Task: estimate the ωB97M-V//ωB97X-D3(BJ) result for the unimolecular decomposition of MoSCl4(g) to MoCl4(g) and S(g) (remark: not checked against measurements; unsure, as CCSD(T) disagrees).
Answer: D_0 2.43 eV

Task: estimate the ωB97M-V//PBE0-D3(BJ) result for the gas-phase reaction [Ba(NMe2)2]2 → 2 Ba(NMe2)2 (remark: not checked against measurements).
Answer: dissociation enthalpy at 298 K 227.3 kJ/mol, Gibbs free energy of reaction at 298 K and 1 bar 168 kJ/mol, Gibbs free energy of reaction at 500 K and 1 bar 129 kJ/mol and Gibbs free energy of reaction at 700 K and 1 bar 91 kJ/mol

Task: estimate the PBEsol on r2SCAN geometries result for titanium in place of an tantalum atom in amorphous Ta50N32O18 (average over sites) (remark: not checked against measurements; a learned potential made the glass).
Answer: energy of substitution with Ti and Ta chemical potentials taken from the bulk elements -1.16 eV

Q: What does r2SCAN+rVV10 give for the reaction O-SiH(NMe2)2* + H2O2 → O-Si(NMe2)2(OH)* + H2O (oxidant's insertion; following O-H* + SiH(NMe2)3 → O-SiH(NMe2)2* + HNMe2; the grafted Si is bonded to one O of the surface) on hydroxylated α-cristobalite SiO2(101) with 4.9 single silanols per nm² (surface cell area 1.63 nm²)?
A: The zero-point vibrational energy (ZPVE) correction to the barrier height, measured from the adsorbed state is -0.10 eV, the ZPE(TS) − ZPE(separated reactants) is -0.03 eV, the change in zero-point energy on adsorption, before reaction is 0.07 eV and the zero-point vibrational contribution to the energy of reaction, from isolated reactants to isolated products is 0.02 eV.